Calculated properties

r²SCAN gives ordered In0.75Sc0.25N [P3m1] a volume of 15.3 Å³/atom. GGA-PBEsol gives Cd2Mg6S5Se3 [P3m1] (-1.5% biaxial strain in the (0001) plane) a strain normal to the (0001) plane of 1.364 %. GLLB-SC predicts that ordered Sc0.5In0.5N [P3m1] has a computed smallest direct gap of 2.492 eV. vdW-DF-cx gives SnCo4V4Si3 [P-43m] a computed smallest direct gap of 0.875 eV. HSE06@PBE gives TaK3O8 [I-42m] (ε_biax = +1.5% in the (001) plane, all other strains zero) a computed band gap of 5.57 eV. GGA-PBEsol gives GeSi4C4Sn [P3m1] a density of states within about 0.2 eV of the Fermi level of 0.142 states/eV per atom. AM05 gives CuCo7O8 [R-3m] (on the lattice of LiCo7O8) a net magnetic moment of 0.01 μB/atom. optB86b-vdW gives Hg3PbSeTe3 [P4/mmm] (remark: doubtful) a density of states within about 0.2 eV of the Fermi level of 0.470 states/eV per atom. HSE06@PBE predicts that cubic perovskite RbZnF3 [Pm-3m] has a computed band gap of 6.32 eV. GFN1-xTB (tight binding) gives In5AlN6 [P3m1] (+1.5% biaxial strain in the (0001) plane) a volume of 16.8 Å³/atom. GGA-PBEsol predicts that Cd2MgS2Se [P3m1] has a volume of 25.2 Å³/atom. DFT-LDA gives SnPbO2 [P4mm] a computed band gap of 0.39 eV. optB88-vdW gives YAlGa2N4 [I-4] (+1.6% uniaxial strain along [001], other dimensions held) a mean electron effective mass of 0.25 m_e. GGA-PBEsol predicts that Pd2Ni2SiGe3 [Pm] (+3% biaxial strain in the (001) plane) has a density of states within about 0.2 eV of the Fermi level of 0.277 states/eV per atom, an energy relative to the unstrained cell of 15.22 meV/atom and a mean in-plane stress, positive in tension of 5.469 GPa. GLLB-SC gives Zn3SSe2 [Cmc21] (biaxially strained by -1.5% in the (100) plane) a hole mass (harmonic mean over directions) of 0.429 m_e. PET-OMat-S (machine-learned potential) predicts that TaNbCN [Pmm2] (+3% uniaxial strain along [010]) has a volume of 11.5 Å³/atom.